Simulation summary

Crystal & Space group & Case & Functional & Remark & Result \\
\hline
an isolated pair of neutral S and Y atoms & - & lowest electronic state found, head-on collision, by centre-of-mass energy & scalar-relativistic CCSD(T) & not checked against measurements & r$_{min}$ at 1000 eV 0.531 angstrom; r$_{min}$ at 3000 eV 0.3574 angstrom \\
otherwise hydrogen-covered silicon (110) face & - & band of the bend of SiH bonded to three Si (4 modes per cell) at the reacting site before the step Si2H6(g) → SiH3* + SiH3* (at two bonded surface atoms (bare Ge and bare Ge)), 1.3 nm² cell & r2SCAN+rVV10 & - & harmonic frequency ω of the band's lowest-frequency mode 617 cm-1; max. harmonic freq. in the band 635 cm-1 \\
Si$_2$H$_6$(ads) on bare α-phase Al$_2$O$_3$(0001) & - & coverage 0.73 per nm², intact & r2SCAN+rVV10 & at best metastable, as a reacted form is lower in r2SCAN+rVV10 & adsorption-induced deformation energy of the surface 0.13 eV; deformation energy of the adsorbate 0.14 eV; adsorbate-slab interaction energy, excluding deformation energies -1.08 eV; nonlocal dispersion contribution to the adsorption energy -0.29 eV \\
(10$\bar{1}$0)-oriented hexagonal WAl$_5$ surface & P6$_3$22, hexagonal & outer planes as cut: Al3W/Al3W/Al4/AlW at depths of 0.0/1.4/2.8/4.2 Å & rev-vdW-DF2 & not checked against measurements & work function Φ 4.34 eV \\
H-covered diamond(001)-2×1 & - & reaction H* + H* → H2(g) (recombinative desorption) at the two atoms of one dimer (C-H and C-H), 1.01 nm² cell & rev-vdW-DF2//r2SCAN+rVV10 & not checked against measurements & E$_{rxn}$ to fully separated products 3.57 eV; reaction energy, final state = products on the surface before desorption 3.51 eV; energy of desorption of the gaseous product 0.06 eV \\
isolated neutral Xe–Xe atom pair & - & lowest electronic state found, relative to the separate atoms & scalar-relativistic PBE0 & the same calculation in r2SCAN missed its lab check on noble gases' repulsion below 80 eV & pair potential V(r) at r = 3.75 Å 0.076 eV; pair potential V(r) at r = 4 Å 0.026 eV \\
cubic PtAl$_2$ & Fm$\bar{3}$m, cubic & Cl at a vacancy trap on the Al sublattice, Cl next to 4 Pt and 6 Al & r2SCAN & - & q$_{Bader}$(Cl) -0.53 e; Cl Bader volume 19.3 Å³ \\
amorphous SiO$_2$ with 4.1 OH/nm² & - & reaction O-H* + Hf(NEtMe)4 → O-Hf(NEtMe)3* + HNEtMe (Hf(NEtMe)4 = tetrakis(ethylmethylamido)hafnium) at a full inhibitor layer of butylphosphonic acid (bound by BuPO3H2 + OH* → PC4H10O3* + H2O; 3.4 per nm²), less one molecule per cell,, 1.45 nm² cell & rev-vdW-DF2//r2SCAN+rVV10 & not checked against measurements; one patch of a glass that a learned potential made; the separated products may be too high; the slab has a lower form & ΔE$_{rxn}$ (separated reactants → separated products) -0.71 eV \\
reaction of the silicon oxynitride model cluster Si(OSiH$_3$)$_2$(OH)-NHSiH$_3$ with HF and H$_3$O⁺ in water to break the Si–N bond & - & 3 further explicit waters, etchant at 1 mol/L, its parts already together, associative path & B3LYP-D4/C-PCM & this method missed its lab check; ωB97M-V's Si-N barriers are far below those from measured etch rates & Gibbs energy change at 25 °C on going from the structure at the foot of the ωB97M-V barrier to the one at its top 33.2 kJ/mol \\
gaseous IrO & - & name: iridium monoxide & r2SCAN-D4//ωB97X-D3(BJ) & the doublet is spin-contaminated, so the true gap may differ much; a ground state's spin is unsure & electronic energy of the doublet relative to the quartet -0.04 eV \\
the gas-phase reaction Mg(OEt)2 → MgH(OEt) + MeCHO & - & - & r2SCAN-D4//PBE0-D3(BJ) & not checked against measurements; the saddle lies below the separated products & Δ‡H at 298 K (one step) 121.8 kJ/mol \\
amorphous Ga2O3 & - & O atom (bonded to 3 Ga; 2.55 Å from the defect) at interstitial H (charge +1; as a hydroxyl; nearest metals Ga at 2.4 Å, Ga at 2.5 Å, Ga at 2.6 Å, Ga at 2.6 Å and Ga at 2.7 Å) & LAK on r2SCAN geometries & such values missed their lab check; a learned potential made the glass & C_Q(¹⁷O) 6.52 MHz \\
the bcc W(110) / Ir2Si-terminated MnP-type IrSi(101) junction & - & listed from the bottom up, matched at 15:4 surface cells, strained by up to 2.4%, close-packed rows parallel & r2SCAN & this method missed its lab check; an idealized interface; a lower structure may exist & work of adhesion of IrSi on W 4.29 J/m^2 \\
Pca21-phase Hf$_{0.5}$Zr$_{0.5}$O$_2$ doped with 12.5% Al and 6.25% Ti (cation-site basis) and containing 3.12% compensating O vacancies (O-site basis) & - & stress-free, one quasi-random Hf13Zr13Al4Ti2O62 cell, lowest unconstrained path found for polarization reversal in 32 formula units & HSE06 on r2SCAN+rVV10 geometries & not checked against measurements; a more distorted form of the stress-free polar phase is lower & activation barrier for ferroelectric switching 12.4 meV per formula unit \\
third transition state in the aqueous cleavage of the Si-N bond of Si(CH3)2(NH2)-NHSiH3 (a cluster model of SiCN) by water (helped by H3PO4) & - & 3 further explicit waters, etchant at 1 mol/L, associative path; at this point: Si-N breaks & ωB97M-V/SMD//B3LYP-D4 & - & Wiberg bond index of the Si–N bond to the leaving group 0.16; intrinsic atomic orbital partial charge on the central silicon atom 1.63 e; IAO charge on the leaving N -0.99 e \\
Ge & Fd$\bar{3}$m, cubic & ordered alloy with silicon at a site fraction x = 1/2 on the germanium sublattice, neutral GeSi cell of symmetry F-43m, in tension along [111], other stresses relaxed & RPBE & - & true axial stress σ$_t$ under 15% tensile strain 14.2 GPa; true axial stress σ$_t$ under 17.5% tensile strain 14.4 GPa; true axial stress σ$_t$ under 20% tensile strain 14.1 GPa \\
aqueous oxidation of the Si-B bond of SiH2(OH)-BH3⁻ (a cluster model of boron-doped silicon) by HO2⁻ & - & 3 further explicit waters, etchant at 1 mol/L, one-step oxidation & PBE0-D3(BJ)/SMD//B3LYP-D4 & this method missed its lab check; continuum solvation is poor at so high a charge & G$_{rel}$ of the reactant complex (RC) at 25 °C, with the infinitely separated reactants set to zero 14.5 kJ/mol; Gibbs energy of the transition state relative to the separated reactants (Si-O forms, B-O forms, Si-B breaks, O-O breaks and H transfer, 25 °C) 80.4 kJ/mol; Gibbs free energy change from the separated reactants to the product complex at 25 °C -453.6 kJ/mol \\
amorphous HfO2 with 6.7 OH per nm² & - & reaction O-H* + Hf(NEtMe)4 → O-Hf(NEtMe)3* + HNEtMe (Hf(NEtMe)4 = tetrakis(ethylmethylamido)hafnium) at a full inhibitor layer of butanethiol (bound by BuSH + OH* → C4H9S* + H2O; 3.3 per nm²), 1.19 nm² cell & optB88-vdW//r2SCAN+rVV10 & not checked against measurements; a surface atom is drawn up, over an unknown barrier; one patch of a glass that a learned potential made & reaction energy to the adsorbed products, relative to the separated reactants -0.87 eV \\
bare Ir(111) & - & I atom (bonded to Hf, and to Ir of the surface; one of 3 alike) of intact adsorbed HfI4, coverage 0.98 per nm² & PBEsol ΔSCF on r2SCAN+rVV10 geometries & not checked against measurements; partly dissociated, with a bond stretched by over 18%; at best metastable, as a reacted form is lower & chemical shift of the iodine 3d5/2 binding energy relative to iodine bonded to hafnium in HfI$_4$ vapour, corrected by adding the work function of the adsorbate-free surface -1.07 eV \\
amorphous Si$_3$N$_4$ slab terminated by F (4.3 per nm²) and NH (4.3 per nm²) & - & reaction N-H* + HfCp(NMe2)3 → N-Hf(C5H5)(NMe2)2* + HNMe2 (HfCp(NMe2)3 = (cyclopentadienyl)tris(dimethylamido)hafnium), 1.16 nm² cell, gas at 10 Pa & transition-state theory on optB88-vdW//r2SCAN+rVV10 & r2SCAN+rVV10 missed its lab check on sticking probabilities; crowded by its periodic images; its edge-sharing tetrahedra may be unusually reactive; one patch of a glass that a learned potential made; other bonds change too; the slab has a lower form & log10 of the backward rate constant (s⁻¹) at 250 °C 4.3; log10 of the probability of reaction per gas-surface collision at 250 °C -5.4 \\
B2 MgAg & Pm$\bar{3}$m, cubic & - & RPBE & not checked against measurements & ballistic-limit conductance per cross-sectional area, current crossing the (001) plane 0.776 ×10¹⁵ S/m²; ballistic-limit conductance per cross-sectional area, current crossing the (110) plane 0.777 ×10¹⁵ S/m²; ballistic-limit conductance per cross-sectional area, current crossing the (111) plane 0.826 ×10¹⁵ S/m²; direction-averaged specific Sharvin conductance 0.791 ×10¹⁵ S/m² \\
aqueous cleavage of the Si-N bond of Si(NH2)3-NH2 (a cluster model of silicon nitride) by water (helped by acetic acid) & - & 3 further explicit waters, etchant at 1 mol/L, an alternative to the lowest path found, associative path & ωB97M-V/SMD//B3LYP-D4 & this method missed its lab check; ωB97M-V's Si-N barriers are far below those from measured etch rates & overall free-energy barrier ΔG‡ (25 °C, largest climb from the reactants or any earlier minimum) 37.3 kJ/mol \\
bare Ru(0001) & - & tricarbonyl(1,3-cyclohexadiene)ruthenium adsorbed on a full inhibitor layer of butylphosphonic acid (bound by BuPO3H2 → PC4H10O3* + ½ H2; 5.7 per nm²), less one molecule per cell,, 1.57 nm² cell & optB88-vdW//r2SCAN+rVV10 & not checked against measurements; the reference layer relaxed to a lower form & non-dissociative adsorption energy (negative if bound) -0.70 eV \\
aqueous reaction in which the HO$_2$⁻ anion oxidizes the germanium–silicon bond of the SiGe model cluster GeH(SiH$_3$)(OH)-SiH$_3$ & - & 3 further explicit waters, etchant at 1 mol/L, an alternative to the lowest path found, multistep oxidation & ωB97M-V/C-PCM//B3LYP-D4 & this method missed its lab check; the vibrations don't confirm a saddle; ωB97M-V's barriers for Ge and SiGe are far above those from measured etch rates & overall free-energy barrier ΔG‡ (25 °C, largest climb from the reactants or any earlier minimum) 35.9 kJ/mol \\
a-Si$_4$O$_5$N$_2$ & - & reaction Si-N + NH3 → Si-NH2 + H-N of one molecule with one Si-N bond, at one 1.71 Å bond picked as typical, with the attacked Si bonded to 4 N, and the leaving N to 3 Si at angles of 113° and 129° to the bond & PBE0-D3(BJ) on r2SCAN+rVV10 geometries & a learned potential made the glass & theoretical band gap at Γ of the host cell before the molecule is added 6.07 eV; theoretical cell bandgap at the Γ point with the molecule adjacent, prior to reaction 5.87 eV \\
Si-O bond scission in Si(OH)$_3$-OGa(OH)$_2$(H$_2$O) (Ga silicate cluster model) by aqueous F⁻ & - & 3 further explicit waters, etchant at 1 mol/L, associative path & B3LYP-D4/C-PCM & this method missed its lab check; a lower path may exist; the metal has fewer neighbors than in many solids, so may react far more easily than its film; the metal may hold too few waters; forms with a further bridge, which can be much lower, were left out & Gibbs energy change at 25 °C on going from the structure at the foot of the ωB97M-V barrier to the one at its top 83.1 kJ/mol \\
Gd-substituted polar orthorhombic ZrO$_2$ with Gd on 12.5% of cation sites and 3.12% of the O sites vacant to compensate it & - & stress-free, one quasi-random Zr28Gd4O62 cell & r2SCAN+rVV10 & not checked against measurements; a more distorted form of the stress-free polar phase is lower; 4f levels left out & theoretical electronic band gap (counting any defect levels) 3.91 eV \\
Cl⁻ + IrCl2(NH2)⁺ ion-pair channel of gas-phase IrCl3(NH2) under electron impact & - & - & PBE0-D3(BJ)//ωB97X-D3(BJ) & not checked against measurements & reaction threshold energy from thermochemistry at 0 K 7.41 eV \\
amorphous InGaZnO$_4$ & - & Zn atom (neighbours O at 2.07, 2.08, 2.11, 2.16 and 2.16 Å; nearest metal Zn at 2.71 Å; 3.2 Å from the defect) at interstitial H (charge +1; as a hydroxyl; nearest metals Zn at 2.4 Å, In at 2.7 Å, In at 2.9 Å, Zn at 2.9 Å and In at 2.9 Å) & HSE06 on r2SCAN geometries & such values missed their lab check; a learned potential made the glass; includes a lasting rearrangement of the glass & nuclear quadrupole coupling constant C_Q of ⁶⁷Zn 8.7 MHz; quadrupolar asymmetry 0.36 \\
amorphous SiN:H containing 20 at.% hydrogen (modeled as Si$_{44}$N$_{62}$H$_{26}$) & - & one NH3 molecule, at one cell's bottleneck, in a ring of 8 Si and 8 N atoms, centred 1.26 Å from the nearest atom of the undisturbed glass, closest contact H to N 1.48 Å & r2SCAN+rVV10 & the glass is a bond-switching model; for the intact gas, which may also react with the glass & diffusion jump length λ 4.3 angstrom; maximum net host-atom displacement Δr$_{max}$ for the jump 0.9 angstrom; ΔE‡ for that one hop from the shallower to the deeper site (coarser settings) 1.37 eV; saddle-point energy of that single hop relative to its lower-energy endpoint (lower-precision settings) 1.98 eV \\
amorphous SiO$_2$ with one OH group per six Si atoms (Si$_{36}$O$_{75}$H$_6$ model) & - & reaction Si-OH + HF → Si-F + H2O of one molecule with one Si-OH bond, at one 1.61 Å bond picked as typical, with the attacked Si bonded to 4 O, and the leaving O to 1 H and 1 Si at an angle of 124° to the bond & transition-state theory on r2SCAN+rVV10 & not checked against measurements; the glass is a bond-switching model; the highest of 2 saddles; no tunnelling or back reaction & log10 of the pre-exponential factor in s⁻¹ at 900 °C, including the zero-point contribution 12.4 \\
the gas-phase dissociation MoCl4(NCMe)2 → MoCl3(NCMe)2 + Cl & - & NCMe: acetonitrile & r2SCAN-D4//ωB97X-D3(BJ) & not checked against measurements & dissociation energy at 0 K 3.08 eV \\